Simulation summary

crystal & system & method & remark & lower limit of log10 of the uptake rate on TiN(100) over that on Si3N4 at 150 °C & upper-bound log10 uptake-rate ratio TiN(100)/Si3N4 at 150 °C \\
\hline
bare TiN(100) compared with a-Si3N4 terminated by 4.3 NH2 and 4.3 NH groups per nm² & initial uptake of (2,4-dimethylpentadienyl)(ethylcyclopentadienyl)ruthenium after the inhibitor aniline (100 Pa; a layer with a one-molecule gap in each cell wherever it stays), gas-phase precursor at a pressure of 10 Pa & transition-state theory on r²SCAN+rVV10 (no better than guessing on published processes) & this method missed its lab check on sticking probabilities; first steps on ideal surfaces, not a film's selectivity; one patch of a glass that a learned potential made; the limits are for a further step that takes 1 s or no time; the slab has a lower form; this approach missed its lab check on selectivity; uptake on Si3N4 may be too low; uptake on TiN(100) is rough & -39.2 & -31.5 \\